Simulation summary

[r2SCAN+rVV10] cubic Ge(110) covered by orthorhombic RuSb2(110): work of separation = 1.46 J/m2, smallest cross-interface atomic separation = 2.56 angstrom, interface dipole potential step ΔV = -0.229 eV
[r2SCAN+rVV10] orthorhombic Bi2MoO6(100) covered by tetragonal SrWO4(001): work of separation = 1.20 J/m2, smallest cross-interface atomic separation = 2.43 angstrom, interface dipole potential step ΔV = -0.524 eV
[r2SCAN+rVV10 with HSE06 band edges] Fm-3m Ar(111) on P63mc ZnS(10-10) [4H polytype]: valence band offset (film relative to the substrate) = -4.44 eV, conduction band offset (film relative to the substrate) = 2.53 eV
[r2SCAN+rVV10 with HSE06 band edges] orthorhombic SiSe2(110) on top of orthorhombic Bi2TeO6(111): valence band offset (film relative to the substrate) = 0.782 eV, conduction band offset (film relative to the substrate) = 0.473 eV
[r2SCAN+rVV10] Fm-3m SrS(100) on Ibam SiS2(010): work of separation = 0.213 J/m2, smallest cross-interface atomic separation = 3.30 angstrom, interface dipole potential step ΔV = 0.0209 eV
[r2SCAN+rVV10] Pmn21 WTe2(001) on Fm-3m TiC(100), fit 2: work of separation = 0.541 J/m2, smallest cross-interface atomic separation = 2.91 angstrom, CPD = 0.108 eV
[r2SCAN+rVV10 with HSE06 band edges] 1L-WSi2N4/TiTe2 interface (remark: this method failed a lab check: a barrier's change between two contacts, against spectra): n-type Schottky barrier height = 2.00 eV, p-type Schottky barrier height = 0.698 eV
[r2SCAN+rVV10 with HSE06 band edges] tetragonal Si3Ge(112) [diamond structure (110)] on top of cubic InSb(110): valence band offset (film relative to the substrate) = -0.184 eV, conduction band offset (film relative to the substrate) = 0.552 eV
[r2SCAN+rVV10] cubic HfRu(110) covered by orthorhombic CaAg(010), lattice match 3: work of separation = 2.31 J/m2, smallest cross-interface atomic separation = 2.73 angstrom, CPD = -1.63 eV
[r2SCAN+rVV10] hexagonal Ti3Al(0001) covered by tetragonal CuAl2(110): work of separation = 3.62 J/m2, smallest cross-interface atomic separation = 2.60 angstrom, CPD = 0.185 eV
[r2SCAN+rVV10 with HSE06 band edges] Fm-3m ZrO2(110) on I-43d Bi4Si3O12(110): valence band offset (film relative to the substrate) = -0.594 eV, conduction band offset (film relative to the substrate) = -0.434 eV
[r2SCAN+rVV10] tetragonal ZrO2(001) covered by tetragonal NbGa3(112) (remark: this method failed a lab check: work of separation): work of separation = 1.39 J/m2